Simulation summary

Calculations on Li2Al (Cmcm) with r²SCAN yield a smallest principal value of ħω_p of 3.41 eV, a solar absorptivity of a planar surface of 44 %, a quasi-static Q_LSPR (−ε_1/ε_2) at 300 nm of 1.26, a reflectance (300 nm) of 68 % and a T_vis (daylight, 10 nm thick film) of 20 %.

With r²SCAN, we obtain for Li2H (R-3m) a smallest principal value of ħω_p of 4.02 eV, a solar absorptivity of a planar surface of 29 %, a quasi-static Q_LSPR (−ε_1/ε_2) at 633 nm of 7.01, a reflectance (633 nm) of 62 % and a T_vis (daylight, 10 nm thick film) of 97 %.

With r²SCAN, we obtain for Li2PtSi2 (R-3m) (wavelength: 633, thickness: 10) a smallest principal value of ħω_p of 3.45 eV, a reflectance (633 nm) of 55 %, a quasi-static Q_LSPR (−ε_1/ε_2) at 633 nm of 0.00, a lightness L* of 77, a CIE a* of 2 and a CIELAB b* of 5.

Calculations on skutterudite-type nickel triphosphide (wavelength: 633, thickness: 10) with r²SCAN yield a smallest principal value of ħω_p of 2.66 eV, a median-to-maximum ratio of the plasma frequencies along the three principal axes of 1, a width of the photon-energy interval showing hyperbolic behaviour of 0.00 eV and a 633 nm reflectivity contrast between light polarizations of 0 points.

With r²SCAN, we obtain for LiPd3Al6 (P-3m1) a smallest principal value of ħω_p of 6.39 eV, a solar absorptivity of a planar surface of 22 %, a quasi-static Q_LSPR (−ε_1/ε_2) at 633 nm of 4.60, a reflectance (633 nm) of 89 % and a T_vis (daylight, 10 nm thick film) of 69 %.

Calculations on Y2HgO2 (I4/mmm) with r²SCAN yield a smallest principal value of ħω_p of 1.79 eV, a solar absorptivity of a planar surface of 51 %, a T_vis (daylight, 200 nm thick film) of 0.0 % and a median-to-maximum ratio of the plasma frequencies along the three principal axes of 1.

Calculations on MgPd4PtSe (P4/mmm) (wavelength: 633, thickness: 10) with GGA-PBEsol yield a smallest principal value of ħω_p of 2.89 eV, a median-to-maximum ratio of the plasma frequencies along the three principal axes of 0.79, a reflectance (633 nm) of 66 %, a quasi-static Q_LSPR (−ε_1/ε_2) at 633 nm of 0.55, a lightness L* of 82 and a CIE a* of 2.

Calculations on IrPd3Pt4P (Cmcm) (wavelength: 633, thickness: 10) with GGA-PBEsol yield a smallest principal value of ħω_p of 2.59 eV, a median-to-maximum ratio of the plasma frequencies along the three principal axes of 0.93, a reflectance (633 nm) of 69 %, a quasi-static Q_LSPR (−ε_1/ε_2) at 633 nm of 0.50, a lightness L* of 86 and a CIE a* of 0.00.